Calculated properties

r2SCAN ΔSCF on r2SCAN+rVV10 geometries predicts that a C atom (in C6H19HfN4; bonded to 3 H and N; one of 2 alike) of the adsorbed product of the step O-Hf(NEtMe)3* + N2H4 → O-Hf(NEtMe)2(NHNH2)* + HNEtMe (earlier: Hf(NEtMe)4 binds at O-H and loses NEtMe as HNEtMe) on (101) face of alpha-cristobalite SiO2 carrying 4.9 hydroxyls per square nanometre as single silanols (adsorbate coverage of 0.61 per nm²) (remark: its lab check passed, but had no case like this; the product may have lower forms) has a C 1s binding energy (referenced to the vacuum level of the adsorbate-free surface, calibrated to one measured line) of 290.88 eV.